Q: What does SevenNet-l3i5 (machine-learned potential) give for KNaCo4Se4 in C2/m (-1.5% equibiaxial strain in (001))?
A: The volume per atom is 19 Å³ per atom.

Task: estimate the PBE result for LiScF4 in R-3m (+3% shear strain between [0001] and [1-100]) (remark: doubtful).
Answer: hole effective mass (harmonic mean over directions) 2.376 m₀

Task: estimate the PBE result for Hg2Zn3S3Se2 in R3m.
Answer: ΔHf -0.5 eV per atom

Task: estimate the PBEsol result for a 2D sheet of TaWS3Se (ΔL/L0 = +2% along the in-plane direction orthogonal to a shortest lattice vector, other dimensions clamped).
Answer: avg. NN distance rNN 2.444 angstrom, z_max − z_min of the atomic positions 3.243 angstrom, minimum distance from W to its nearest neighbors 2.416 angstrom and longest W–neighbour distance in the first coordination sphere 2.558 angstrom

Task: estimate the PBE+D4 result for a 2D sheet of Bi2InSbTe6 (remark: doubtful).
Answer: hole effective mass (harmonic mean over directions) 0.304 m₀

Task: estimate the PBEsol result for Hf2WTi2C5 in R3m (+2.25% uniaxial strain along [1-100], other dimensions held).
Answer: average DOS within approximately ±0.2 eV of the Fermi level 0.245 states/eV per atom, energy difference ΔE with respect to the unstrained lattice 8.901 meV/atom and tension-positive uniaxial stress 11.57 GPa

Task: estimate the PET-OMat-S (machine-learned potential) result for CdNiS2 in Fd-3m.
Answer: lowest ω_opt(Γ) (< 0 if imaginary) 49.03 cm^-1

Experiment gives unstrained HgTe (zincblende) an electron mass of 0.03 m_e (density-of-states).
Q: What does PBEsol give for HgTe in P3221 (+2% biaxial strain in the (0001) plane)?
A: The me* is 0.40 m₀.